Computed values

Compound; Functional; Remark; Static dielectric constant
a-(ZrO₂)₀.₈₄₂(SiO₂)₀.₁₀₅(Ta₂O₅)₀.₀₅₃; r²SCAN; a learned potential made the glass; 21.589
a-Si₃₆C₂₆N₂₆H₁₂ (at.%, 2.905 g/cm3); r²SCAN; a learned potential made the glass; 9.796
amorphous 78.8SiO₂·7.9Al₂O₃·7.9Y₂O₃·5.5B₂O₃; r²SCAN; a learned potential made the glass; 5.749
a-Si₀.₇La₀.₂₁B₀.₀₉O₀.₉₀₆N₀.₆₂₉; r²SCAN; a learned potential made the glass; 10.481
a-Hf₀.₅La₀.₂₉Zr₀.₂₁O₁.₄₁₉N₀.₂₉₁; r²SCAN; a learned potential made the glass; 23.501
a-Si₀.₇₂Y₀.₂₈O₁.₅₉₄N₀.₁₇₇; r²SCAN; a learned potential made the glass; 8.353
amorphous 47.1Al₂O₃·44.1ZrO₂·8.8HfO₂; r²SCAN; a learned potential made the glass; 13.982
amorphous La56Hf38Ti6 oxide; r²SCAN; a learned potential made the glass; 22.110
amorphous 80.2ZrO₂·7Al₂O₃·12.8TiO₂; r²SCAN; a learned potential made the glass; 20.647
a-Ge₄₄Si₂₆Se₃₀; r²SCAN; a learned potential made the glass; 16.751
a-Hf₀.₆₁Zr₀.₃Sc₀.₀₉O₁.₄₇₁N₀.₃₂₃; r²SCAN; a learned potential made the glass; 22.422
a-Si₀.₇₂Y₀.₂₈O₀.₆₇₄N₀.₇₉₁; r²SCAN; a learned potential made the glass; 11.606